Relaxed structures from a DFT study of the reaction O-H* + O-ZnCl* → (O)2Zn* + HCl (later ligand exchange; following O-H* + ZnCl2 → O-ZnCl* + HCl; the grafted Zn is bonded to one O and one OH of the surface) on hydroxylated wurtzite ZnO(0001), with 5.6 bridging OH per nm²

They can include metastable forms, forms that only their symmetry keeps from distorting, and reference structures, such as a clean host or a free molecule. Many lattices were held, and may come from another functional. Learned potentials proposed many of the starting structures, and made any amorphous part.

A slab (10 H, 54 O and 49 Zn atoms), relaxed in r2SCAN+rVV10 with the first 54 atoms held:
113
Lattice="11.174 0 0 -5.587 9.677 0 0 0 27.5" pbc="T T F"
H 0.863 1.576 6
H 6.45 1.576 6
H 0.863 4.802 6
H 6.45 4.802 6
H 0.863 8.027 6
H 6.45 8.027 6
O 0.86 1.577 6.964
O 6.447 1.577 6.964
O 3.672 3.197 6.997
O 9.259 3.197 6.997
O 0.86 4.803 6.964
O 6.447 4.803 6.964
O -1.915 6.423 6.997
O 3.672 6.423 6.997
O 0.86 8.028 6.964
O 6.447 8.029 6.964
O -1.915 9.648 6.997
O 3.672 9.648 6.997
Zn 4.475 1.585 7.592
Zn 10.062 1.585 7.592
Zn 1.898 3.19 7.626
Zn 7.486 3.19 7.626
Zn -1.112 4.81 7.592
Zn 4.475 4.81 7.592
Zn -3.688 6.416 7.626
Zn 1.898 6.416 7.626
Zn -1.112 8.036 7.592
Zn 4.475 8.036 7.592
Zn -3.688 9.642 7.626
Zn 1.898 9.642 7.626
O 4.606 1.587 9.586
O 10.193 1.587 9.586
O 1.752 3.179 9.559
O 7.339 3.179 9.559
O -0.981 4.812 9.586
O 4.606 4.812 9.586
O 1.752 6.405 9.559
O 7.339 6.405 9.559
O -0.981 8.038 9.586
O 4.606 8.038 9.586
O -3.836 9.63 9.559
O 1.752 9.63 9.559
Zn 3.638 3.2 10.166
Zn 9.225 3.2 10.166
Zn -1.949 6.425 10.166
Zn 3.638 6.425 10.166
Zn -1.949 9.651 10.166
Zn 3.638 9.651 10.166
Zn 0.864 1.565 10.272
Zn 6.451 1.565 10.272
Zn 0.864 4.791 10.272
Zn 6.451 4.79 10.272
Zn 0.864 8.016 10.272
Zn 6.451 8.016 10.272
O 3.611 3.163 12.144
O 9.186 3.215 12.122
O -1.943 9.65 12.13
O 3.612 9.671 12.116
O 0.898 1.545 12.239
O 6.488 1.602 12.208
O 0.911 4.778 12.245
O 6.424 4.788 12.216
O -2.04 6.428 12.152
O 3.561 6.433 12.164
O 0.909 7.989 12.239
O 6.409 8.041 12.215
Zn 10.143 1.599 12.727
Zn -1.01 4.807 12.666
Zn 4.522 4.809 12.722
Zn -1 8.031 12.669
Zn 4.607 1.579 12.769
Zn 4.511 8.057 12.776
Zn 1.81 3.152 12.944
Zn 7.257 6.418 12.892
Zn -3.759 9.588 12.899
Zn 1.801 9.662 12.887
Zn 7.38 3.205 12.952
Zn 1.771 6.38 13.037
O 10.162 1.714 14.646
O -0.988 4.944 14.604
O -0.982 7.946 14.628
O 4.697 1.539 14.706
O 4.449 4.823 14.657
O 4.427 8.117 14.709
O 1.798 9.674 14.828
O 7.416 3.325 14.911
Zn -2.081 6.444 14.941
O 7.221 6.463 14.903
O -3.621 9.486 14.875
O 1.86 3.061 14.972
O 1.707 6.336 15.135
Zn 0.849 1.374 15.341
Zn 3.797 3.127 15.357
Zn -1.882 3.362 15.398
Zn 3.677 6.454 15.396
Zn 0.806 8.105 15.421
Zn -1.73 9.603 15.364
Zn 9.276 0.116 15.464
Zn 0.677 4.56 15.605
Zn 6.216 4.833 15.593
Zn 6.523 1.642 15.701
Zn 6.18 8.137 15.694
O -0.065 0.182 16.747
O 5.375 3.205 16.727
O 5.262 6.482 16.746
O -0.197 9.384 16.757
O -0.544 3.597 16.897
O 8.372 1.337 17.073
Zn -0.813 1.814 17.326
H 5.288 3.255 17.684
H 5.144 6.532 17.7
H -0.386 9.178 17.678
H 8.029 0.777 17.779

A slab (10 H, 54 O and 49 Zn atoms), relaxed in r2SCAN+rVV10 with the first 54 atoms held:
113
Lattice="11.174 0 0 -5.587 9.677 0 0 0 27.5" pbc="T T F"
H 0.863 1.576 6
H 6.45 1.576 6
H 0.863 4.802 6
H 6.45 4.802 6
H 0.863 8.027 6
H 6.45 8.027 6
O 0.86 1.577 6.964
O 6.447 1.577 6.964
O 3.672 3.197 6.997
O 9.259 3.197 6.997
O 0.86 4.803 6.964
O 6.447 4.803 6.964
O -1.915 6.423 6.997
O 3.672 6.423 6.997
O 0.86 8.029 6.964
O 6.447 8.029 6.964
O -1.915 9.648 6.997
O 3.672 9.649 6.997
Zn 4.475 1.585 7.592
Zn 10.062 1.585 7.592
Zn 1.898 3.19 7.626
Zn 7.486 3.19 7.626
Zn -1.112 4.81 7.592
Zn 4.475 4.81 7.592
Zn -3.688 6.416 7.626
Zn 1.899 6.416 7.626
Zn -1.112 8.036 7.592
Zn 4.475 8.036 7.592
Zn -3.688 9.642 7.626
Zn 1.898 9.642 7.626
O 4.606 1.587 9.586
O 10.193 1.587 9.586
O 1.752 3.179 9.559
O 7.339 3.179 9.559
O -0.981 4.812 9.586
O 4.606 4.812 9.586
O 1.752 6.405 9.559
O 7.339 6.405 9.559
O -0.981 8.038 9.586
O 4.606 8.038 9.586
O -3.835 9.631 9.559
O 1.752 9.631 9.559
Zn 3.638 3.2 10.166
Zn 9.225 3.2 10.166
Zn -1.949 6.425 10.166
Zn 3.638 6.425 10.166
Zn -1.949 9.651 10.166
Zn 3.638 9.651 10.166
Zn 0.864 1.565 10.272
Zn 6.451 1.565 10.272
Zn 0.864 4.791 10.272
Zn 6.451 4.791 10.272
Zn 0.864 8.016 10.272
Zn 6.451 8.016 10.272
O 3.606 3.187 12.127
O 9.169 3.199 12.126
O -2.007 6.417 12.126
O 3.609 6.428 12.127
O 3.564 9.64 12.129
O -2.023 9.654 12.129
O 0.869 1.543 12.221
O 6.482 1.581 12.234
O 6.474 4.802 12.235
O 6.483 8.027 12.233
O 0.867 8.062 12.221
O 0.894 4.803 12.287
Zn 4.573 1.561 12.697
Zn 10.126 1.576 12.69
Zn -1.07 4.809 12.702
Zn 4.567 4.807 12.701
Zn -1.051 8.04 12.69
Zn 4.574 8.056 12.694
Zn 1.806 3.112 12.891
Zn 1.809 6.493 12.89
Zn 7.372 3.192 12.978
Zn 7.367 6.415 12.978
Zn -3.81 9.63 13.009
Zn 1.774 9.654 13.007
O 4.539 1.556 14.621
O 10.09 1.584 14.601
O 4.496 4.809 14.63
O -1.085 8.034 14.601
O 4.538 8.06 14.619
O -1.034 4.809 14.657
O 1.804 3.116 14.94
O 1.802 6.495 14.939
O 7.379 3.204 14.971
Zn 0.871 4.805 14.989
O 7.377 6.409 14.971
O 1.769 9.632 15.01
O -3.818 9.658 15.011
Zn 3.735 3.165 15.328
Zn 3.732 6.453 15.326
Zn 9.277 3.152 15.423
Zn -1.901 6.466 15.422
Zn -1.902 9.637 15.355
Zn 3.686 9.657 15.352
Zn 6.266 1.571 15.604
Zn 6.256 4.807 15.591
Zn 6.264 8.043 15.604
Zn 0.573 1.612 15.691
Zn 0.571 8.002 15.69
O 5.291 3.18 16.708
O 5.289 6.437 16.707
O -0.353 9.617 16.733
O 5.235 9.675 16.732
O -0.57 3.048 16.945
O -0.573 6.571 16.945
Zn -0.486 4.81 17.21
H 10.663 0.179 17.664
H 5.167 3.145 17.662
H 5.165 6.47 17.66
H -0.51 9.433 17.665

A slab (10 H, 54 O and 49 Zn atoms), relaxed in r2SCAN+rVV10 with the first 54 atoms held:
113
Lattice="11.174 0 0 -5.587 9.677 0 0 0 27.5" pbc="T T F"
H 0.863 1.576 6
H 6.45 1.576 6
H 0.863 4.802 6
H 6.45 4.802 6
H 0.863 8.027 6
H 6.45 8.027 6
O 0.86 1.577 6.964
O 6.447 1.577 6.964
O 3.672 3.197 6.997
O 9.259 3.197 6.997
O 0.86 4.803 6.964
O 6.447 4.803 6.964
O -1.915 6.423 6.997
O 3.672 6.423 6.997
O 0.86 8.028 6.964
O 6.447 8.029 6.964
O -1.915 9.648 6.997
O 3.672 9.648 6.997
Zn 4.475 1.585 7.592
Zn 10.062 1.585 7.592
Zn 1.898 3.19 7.626
Zn 7.486 3.19 7.626
Zn -1.112 4.81 7.592
Zn 4.475 4.81 7.592
Zn -3.688 6.416 7.626
Zn 1.898 6.416 7.626
Zn -1.112 8.036 7.592
Zn 4.475 8.036 7.592
Zn -3.688 9.642 7.626
Zn 1.898 9.642 7.626
O 4.606 1.587 9.586
O 10.193 1.587 9.586
O 1.752 3.179 9.559
O 7.339 3.179 9.559
O -0.981 4.812 9.586
O 4.606 4.812 9.586
O 1.752 6.405 9.559
O 7.339 6.405 9.559
O -0.981 8.038 9.586
O 4.606 8.038 9.586
O -3.836 9.63 9.559
O 1.752 9.63 9.559
Zn 3.638 3.2 10.166
Zn 9.225 3.2 10.166
Zn -1.949 6.425 10.166
Zn 3.638 6.425 10.166
Zn -1.949 9.651 10.166
Zn 3.638 9.651 10.166
Zn 0.864 1.565 10.272
Zn 6.451 1.565 10.272
Zn 0.864 4.791 10.272
Zn 6.451 4.79 10.272
Zn 0.864 8.016 10.272
Zn 6.451 8.016 10.272
O 9.198 3.244 12.139
O -1.974 6.427 12.131
O 3.655 6.412 12.142
O -1.97 9.575 12.133
O 9.204 0.012 12.164
O 6.431 1.545 12.226
O 0.838 1.591 12.236
O 3.63 3.145 12.167
O 6.435 4.811 12.183
O 0.912 8.048 12.231
O 6.425 8.012 12.178
O 0.902 4.796 12.287
Zn 4.542 1.498 12.781
Zn 10.111 1.637 12.796
Zn 7.338 3.202 12.824
Zn -1.042 4.849 12.785
Zn 4.578 4.785 12.789
Zn -0.988 7.989 12.82
Zn 4.566 8.056 12.778
Zn -3.819 9.6 12.812
Zn 1.825 3.141 12.904
Zn 7.355 6.418 12.88
Zn 1.852 6.462 12.88
Zn 1.807 9.659 12.962
O 4.452 1.318 14.747
O 7.255 3.2 14.747
O 4.544 4.704 14.725
O -0.863 7.888 14.747
O 4.533 8.114 14.707
O -3.905 9.6 14.74
O 10.061 1.826 14.775
O -0.957 4.917 14.767
O 7.26 6.431 14.781
O 1.943 6.414 14.9
O 7.425 0.062 14.979
O 1.811 3.104 15.013
Zn 0.906 4.821 15.069
Zn -2.07 9.362 15.329
Zn 9.348 0.071 15.41
Zn 0.724 1.465 15.387
Zn 6.303 1.632 15.414
Zn 3.784 3.058 15.392
Zn 9.085 3.417 15.366
Zn 3.865 6.414 15.371
Zn -2.123 6.45 15.561
Zn 0.968 8.026 15.61
Zn 6.395 4.82 15.695
Zn 6.379 8.015 15.698
O 10.969 0.137 16.713
O 5.354 2.932 16.738
O 8.343 4.737 16.731
O 5.372 6.423 16.752
O -2.66 8.109 16.85
Zn -0.993 8.082 17.505
O 0.757 8.054 17.515
H 10.914 0.221 17.67
H 5.256 2.735 17.675
H 8.417 4.7 17.689
H 5.229 6.451 17.702
